DFT results

WC predicts that Sr4SnP [P4/mmm] has a theoretical VBM–CBM gap of 0.0 eV. LDA gives MnTa2F12 [P-1] (remark: doubtful) a conduction-band effective mass of 3.27 m_0. GGA-PBEsol predicts that the Ag8Cu(100) surface [C2/m] (8.7-Å-thick slab) (remark: doubtful) has a N(E) within ~0.2 eV of EF of 0.307 states/eV per atom. HSE gives the (001) surface of Hf2NbC3 [I4/mmm] (13.6 Å film) (remark: doubtful) a work function of 3.4 eV. SevenNet-0 (machine-learned potential) gives a neutral I interstitial in Li2TlI3 [P-4m2] (48-atom cell, from the pure elements) an E_form of 0.4 eV. r²SCAN predicts that the CaMgGa3(100) surface [I-4m2] (6.3-Å-thick slab) (remark: doubtful: the cells may differ in a second way, such as a distortion that only some of them made, so their differences needn't come from the stated change) has a z_max − z_min of the slab's atomic positions of 4.650 Å. r²SCAN predicts that a Cd-on-Pd substitution (site 3 of 3) in YPd6Cu6 [C2/m] (1 out of 12) has a N(E) within ~0.4 eV of EF of 0.331 states/eV per atom. SevenNet-0 (machine-learned potential) gives KLiCd3O4 [Cm] a bulk modulus B0 of 60 GPa. r²SCAN predicts that the CdHg2SeTe2(010) surface [Cmc21] (3.9-Å-thick slab) has a CBM depth below vacuum of 4.0 eV. HSE gives Sr2UCu2S5 [C2/m] a theoretical VBM–CBM gap of 1.5 eV. EAM (force field) gives MgPt4Ni3Pd [Fmm2] a bulk modulus B0 of 191 GPa. SG4 predicts that Cu2Ag4Au2Al [Cm] has a theoretical VBM–CBM gap of 0.0 eV.